Computed values

Calculations on a random solid solution of V0.222Cr0.778Si2 in P6222, #180 with DFT (r2SCAN) yield a volume of 12 A^3/atom.

Calculations on the (100) surface plane of monoclinic Zn2Sn2SbAs3 in C2, #5 (outermost layer half a layer of SbAs, subsurface ZnSn, from the bulk band edges) with hybrid DFT (HSE06) yield an electron affinity (EA) of 4.5 eV.